Calculated properties

We ran transition-state theory on rev-vdW-DF2//r2SCAN+rVV10 on the ligand transfer F* + SiCl4 → Cl* + SiFCl3, which hands Cl to the added Zr atom (originally bonded to 6 F) on β-ZrF$_{4}$(100) bearing one additional ZrF$_{4}$ unit (simulation cell with a 1.54 nm² cross-section parallel to the surface) (remark: r2SCAN+rVV10 missed its lab check on barriers) and found that its log10 of the rate of crossing the barrier in s⁻¹ (from the gas at 1 Torr, per free site, 150 °C) is -4.6, its log10 of the rate of crossing the barrier in s⁻¹ (from the gas at 1 Torr, per free site, 250 °C) is -3.7, its log10 of the rate of crossing the barrier in s⁻¹ (from the gas at 1 Torr, per free site, 350 °C) is -3.1, its log10 of the rate constant of crossing the barrier in s⁻¹ (from the adsorbed state, 150 °C) is 3.3, its log10 of the rate constant of crossing the barrier in s⁻¹ (from the adsorbed state, 250 °C) is 4.8 and its log10 of the rate constant of crossing the barrier in s⁻¹ (from the adsorbed state, 350 °C) is 5.8.

When an extra Ru atom in FSG dielectric (SiOF) (7% F) (average of the lowest-energy sites of the cells) is calculated with PBEsol on r2SCAN geometries (remark: not checked against measurements; the glass is a bond-switching model), the transition level above valence band (+2/+1) is 1.16 eV, the transition level above valence band (+1/0) is 2.68 eV and the transition level above valence band (0/-1) is 3.96 eV.

When a free pair of neutral bromine and iodine atoms (lowest-energy state found, ratio of the interatomic potential to the unscreened nuclear repulsion) is calculated with scalar-relativistic r2SCAN (remark: not checked against measurements), the screening function (2.2 Å apart) is -0.000120 and the screening function (2.4 Å apart) is -0.000195.

When dissociation of adsorbed CH$_{3}$C(CH$_{3}$)NCCH$_{3}$ into CH$_{3}$C(CH$_{2}$)NCCH$_{3}$* and H* on Si-terminated CoSi$_{2}$(111) is calculated with rev-vdW-DF2, the C-H distance in the transition state (breaking bond) is 1.65 Å, the magnitude of the transition state's imaginary frequency (rigid slab) is 986 cm-1, the net Bader charge on the adsorbate in the transition state is -1.28 e and the zero-point correction to the forward barrier is -0.20 eV.

We ran B2GP-PLYP-D3(BJ)//ωB97X-D3(BJ) on the gas-phase ion-pair formation e⁻ + Al(tBu)3 → Al(tBu)2⁻ + tBu⁺ + e⁻ (remark: not checked against measurements) and found that its thermochemical threshold energy at 0 K is 8.47 eV.

We ran rev-vdW-DF2 on the band of the Mo-C stretch of C bonded to Mo and O (the lower in wavenumber of 2 such; one mode per cell) at the reacting site after the step Mo(CO)6 → Mo(CO)5* + CO on α-cristobalite SiO$_{2}$(101) with a single-silanol density of 4.9 nm⁻² (cell covering 1.6 square nanometres) (remark: such values missed their lab check in r2SCAN+rVV10; the product may have lower forms) and found that its harmonic wavenumber is 412 cm-1.

When the reaction NH3* + Cl* → NH2* + HCl* on Rh(111) precovered with 4.0 Cl per nm² (1.01 nm² cell) is calculated with harmonic transition-state theory on optB88-vdW//rev-vdW-DF2 (remark: the same calculation in rev-vdW-DF2 missed its lab check on clean surfaces' barriers; only an estimate, as no saddle converged), the log10 of the forward rate constant in s⁻¹ (200 °C, per site at unit coverages) is -3.4, the log10 of the forward rate constant in s⁻¹ (300 °C, per site at unit coverages) is -0.6 and the log10 of the forward rate constant in s⁻¹ (400 °C, per site at unit coverages) is 1.4.

We ran binary-encounter-Bethe (BEB) theory on Hartree-Fock orbitals with an ωB97M-V threshold on gaseous BeCl2 (name: beryllium dichloride) (remark: not checked against measurements) and found that its peak total electron-impact ionization cross section is 7.81 Å² and its electron energy at the peak of the ionization cross section is 68 eV.

We ran DFT (r2SCAN) on an O vacancy plus added NH near the interface between amorphous Al$_{2}$O$_{3}$ and the amorphous InGaZnO$_{4}$ beneath it (0.7 Å into the a-InGaZnO$_{4}$ from interface 2) (remark: one site in one model; the passivant doesn't stay bonded at the defect; this method missed its lab check) and found that its O-H bond length (charge state +2) is 0.997 Å, its harmonic O-H stretch wavenumber (charge state +2) is 3070 cm-1, its anharmonic O-H stretch wavenumber (charge state +2) is 2653 cm-1, its harmonic O-D stretch wavenumber (charge state +2) is 2235 cm-1 and its anharmonic O-D stretch wavenumber (charge state +2) is 2022 cm-1.

We ran r2SCAN+rVV10 on the tetragonal polymorph of ZrO$_{2}$ (P42/nmc) with 6.25% of its cation sites taken by La and 6.25% by Ta (lattice-matched to the polar phase's (001) plane under 0% biaxial strain, own minimum-energy orientation, cation disorder from a single Zr$_{28}$La$_{2}$Ta$_{2}$O$_{64}$ SQS) (remark: this method missed its lab check) and found that its mean static permittivity (at fixed strain) is 56.6, its static permittivity normal to the film (at fixed strain, with its fourfold axis in the film's plane) is 79.3, its lowest principal static permittivity (at fixed strain) is 20.3, its middle principal static permittivity (at fixed strain) is 59.8 and its highest principal static permittivity (at fixed strain) is 89.7.

We ran ωB97X-D3(BJ) on gaseous CH3CF=CH2 (name: 2-fluoropropene) and found that its Hirshfeld charge on the CH2 group is -0.03 e, its Hirshfeld charge on the C atom that bears no H is 0.04 e, its Hirshfeld charge on the F atom is -0.08 e and its Hirshfeld charge on the CH3 group is 0.07 e.

When the etch step H2O2(g) → H2O (near the surface, with no covalent bond to it) + O (on a further Si and a further H), with the surface's Si-H parted (the first reaction of H2O2 near the Si-H end group's bond of (*Si)3SiH) on H-terminated Si(111) with one H per top-layer Si atom (simulation cell with a 1.15 nm² cross-section parallel to the surface) is calculated with HSE06-D3(BJ)//r2SCAN+rVV10 (remark: not checked against measurements), the adsorption energy before reaction (negative if bound) is -0.17 eV and the reaction energy (from the separated reactants to the product) is -4.47 eV.

We ran r2SCAN+rVV10 on a rearranged form of bare β-Si3N4(0001), after replacing 1.3 N per nm² by 3 F each (1.50 nm² cell) (remark: a rebuilt layer, which a real surface needn't reach) and found that its mean Bader charge before the modification (surface Si bonded to 1 F of the added atoms) is 3.08 e, its mean Bader charge after the modification (surface Si bonded to 1 F of the added atoms) is 3.25 e, its mean length of the intact back bonds to N before the modification (surface Si bonded to 1 F of the added atoms) is 1.769 Å and its mean length of the intact back bonds to N after the modification (surface Si bonded to 1 F of the added atoms) is 1.726 Å.

We ran optB88-vdW//rev-vdW-DF2 on the reaction AlH(N(CH3)2)2* → AlH(N(CH3)2)* + N(CH3)2* on Al-terminated Al3Ti(110) (remark: the same calculation in rev-vdW-DF2 missed its lab check) and found that its activation barrier from the adsorbed reactant is 1.03 eV and its energy of the transition state relative to the gas-phase reactant is -1.77 eV.

When the aqueous reaction H2O + H6O5Si3 (SMILES O[Si]1(O)O[SiH2]O[SiH2]O1) → Si(OH)3(OSiH2OSiH2OH) (in pure water, 1 M undissociated molecules, continuum solvation only) is calculated with ωB97M-V/SMD//B3LYP-D4 (remark: checked against only a few measurements), the Gibbs energy of reaction at 25 °C is 13.3 kJ/mol and the electronic energy of reaction is -15.0 kJ/mol.

We ran r2SCAN+rVV10 on the reaction Si-O + H2O → Si-OH + H-O of one molecule with one Si-O bond in a-MgSiO$_{3}$ (one bond chosen as representative, 1.62 Å long, coordination 4 O at the attacked Si and 2 Si at the leaving O, angle at that O 122°) (remark: a learned potential made the glass; other bonds change too; the attacked bond doesn't fully break) and found that its zero-point correction to the reaction energy (from the free gas and the empty glass) is 0.12 eV.

We ran B3LYP-D4/C-PCM with 12 explicit outer waters on the [Zn(OH)$_{4}$]²⁻ anion in water (singlet with a tetrahedral ligand arrangement) and found that its mean bond length from Zn to hydroxide is 1.990 Å, its mean number of hydrogen bonds donated to the outer waters is 3 and its mean number of hydrogen bonds accepted from the outer waters is 8.

We ran optB88-vdW//r2SCAN+rVV10 on the reaction RuCp2 → C10H9Ru* + H* (by C-H scission; RuCp2 = bis(cyclopentadienyl)ruthenium) at a full inhibitor layer of 3-hexyne (bound by hexyne → C6H9* + ½ H2; 3.2 per nm²) on clean ruthenium (0001) surface (cell footprint 1.57 nm²) (remark: not checked against measurements; a higher saddle may lie on the way; the inhibitors move aside, over an unknown barrier) and found that its transition-state energy (relative to the separated reactants) is 2.35 eV, its activation barrier (from the adsorbed state) is 3.14 eV and its shift of the transition-state energy by the inhibitor (inhibited less uninhibited surface, each at its best site) is 3.91 eV.

We ran HSE06 ΔSCF on r2SCAN+rVV10 geometries on a C atom (in C5HF6O2; bonded to H and 2 C) of reacted hexafluoroacetylacetone (enol) (split into C5HF6O2 (on Hf) and H (on O)) on hydroxylated (-111) face of monoclinic-phase HfO$_{2}$ bearing 2.3 terminal and 2.3 bridging OH groups per square nanometer (surface coverage 0.76 nm⁻²) (remark: not checked against measurements; other products may be lower) and found that its core-level C 1s binding-energy shift (relative to C bonded to H and 2 C in gaseous Hhfac) is -1.68 eV.

We ran PBE0-D3(BJ)//ωB97X-D3(BJ) on the gas-phase ion-pair dissociation e⁻ + SiF$_{2}$BrI → SiF$_{2}$Br⁺ + I⁻ + e⁻ (remark: not checked against measurements) and found that its thermochemical threshold energy at 0 K is 8.73 eV.

We ran r2SCAN+rVV10 on an isolated Cu adatom on Cu(100) biaxially compressed by 1.5% and found that its distance to the nearest Cu atom (at the easiest hop's saddle) is 2.28 Å, its height above the clean surface's outermost atom (at the easiest hop's saddle) is 1.85 Å, its Bader charge (at the easiest hop's saddle) is 0.01 e and its magnitude of its Hirshfeld spin moment (at the easiest hop's saddle) is 0.00 μB.

We ran r2SCAN+rVV10 on a pseudomorphic Pt overlayer on clean cubic TaN(100) (1 monolayer) (remark: depends on the slab's thickness, as the crystal is unstable; includes a change of the substrate itself; a soft, vacancy-free slab, unlike the real crystal; the slab's layers can slide, which moves energies by 0.2 eV) and found that its work function is 4.16 eV, its shortest distance from the first layer to substrate Ta is 2.54 Å, its Bader charge per atom of the first layer is -0.60 e, its magnitude of the top layer's Hirshfeld spin moment per atom is 0.00 μB and its top layer's d-band centre relative to the Fermi level is -2.73 eV.

We ran RPBE//rev-vdW-DF2 on the reaction Mo(N(CH3)2)2* → Mo(CH3NCH2)(N(CH3)2)* + H* on Si-terminated Mo3Si(110) (remark: the barrier may be too low, as DFT didn't follow the whole path) and found that its activation barrier from the adsorbed reactant is 0.79 eV.

When AbA-BcB-AbA-stacked 3-layer WS$_{2}$ (stacking sequence read from the bottom up, capital letters denote anions) is calculated with HSE06 on r2SCAN+rVV10 geometries (remark: not checked against measurements), the valence band maximum relative to the vacuum above (at Γ) is -5.574 eV, the share of the valence band maximum on layer 1 from the bottom is 20 %, the share of the valence band maximum on layer 2 from the bottom is 60 %, the share of the valence band maximum on layer 3 from the bottom is 20 %, the conduction band minimum relative to the vacuum above (at K) is -3.804 eV and the share of the conduction band minimum on layer 1 from the bottom is 50 %.